DFT results

Mg$_3$PdPt$_2$Ga$_3$ (P$\bar{6}$2m) by r2SCAN -> nearest neighbours (Pd–Ga) 2.61 Å, nearest neighbours (Pt–Ga) 2.61 Å, nearest neighbours (Mg–Pt) 2.77 Å
CaNpVO$_6$ (C2/c) by r2SCAN -> nearest neighbours (V–O) 1.71 Å, nearest neighbours (Np–O) 1.84 Å, nearest neighbours (Ca–O) 2.34 Å
ZrAg$_2$Zn (F$\bar{4}$3m) by r2SCAN -> nearest neighbours (Ag–Ag) 2.83 Å, nearest neighbours (Zr–Ag) 2.83 Å, nearest neighbours (Zr–Zn) 2.83 Å
Fe4Zn5 (I4/mmm) by r2SCAN -> nearest neighbours (Fe–Fe) 2.49 Å, nearest neighbours (Zn–Zn) 2.53 Å
HoScO$_2$Se (P2$_1$/m) by r2SCAN -> nearest neighbours (Sc–O) 2.04 Å, nearest neighbours (Ho–O) 2.21 Å, nearest neighbours (Sc–Se) 2.74 Å
Rb2GeI2Cl2 (I4/mmm) by r²SCAN+rVV10 -> nearest neighbours (Ge–Cl) 2.62 Å, nearest neighbours (Ge–I) 3.00 Å, nearest neighbours (Rb–Cl) 3.48 Å
Sc$_2$IrSi$_2$ (C2/m) by r2SCAN -> nearest neighbours (Ir–Si) 2.36 Å, nearest neighbours (Sc–Si) 2.73 Å
TaAlB$_4$ (P6/mmm) by r2SCAN -> nearest neighbours (B–B) 1.73 Å, nearest neighbours (Al–B) 2.38 Å, nearest neighbours (Ta–B) 2.48 Å
Nb$_5$Ga$_{13}$ (Cmmm) by r2SCAN -> nearest neighbours (Ga–Ga) 2.57 Å, nearest neighbours (Nb–Ga) 2.66 Å
TaIr$_2$Cu (I4/mmm) by r2SCAN -> nearest neighbours (Ir–Cu) 2.69 Å, nearest neighbours (Ta–Ir) 2.69 Å
Zr3NbRh2 (P4/mmm) by r2SCAN -> nearest neighbours (Zr–Rh) 2.81 Å, nearest neighbours (Zr–Nb) 2.94 Å
LaNi$_2$Bi$_2$ (P4/nmm) by r2SCAN -> nearest neighbours (Ni–Bi) 2.57 Å, nearest neighbours (La–Ni) 3.31 Å
Ca$_3$Cu$_2$Sn$_4$ (C2/m) by r2SCAN -> nearest neighbours (Cu–Sn) 2.64 Å, nearest neighbours (Ca–Cu) 3.00 Å, nearest neighbours (Ca–Sn) 3.25 Å
RbNaSe3 (Cmc21) by r²SCAN+rVV10 -> nearest neighbours (Se–Se) 2.39 Å, nearest neighbours (Na–Se) 2.96 Å, nearest neighbours (Rb–Se) 3.41 Å
Cs3AmO2Cl4 (C2/c) by r²SCAN+rVV10 -> nearest neighbours (Am–O) 1.81 Å, nearest neighbours (Am–Cl) 2.75 Å, nearest neighbours (Cs–O) 3.03 Å
thiospinel CuNi$_2$S$_4$ by r2SCAN -> nearest neighbours (Cu–S) 2.25 Å, nearest neighbours (Ni–S) 2.29 Å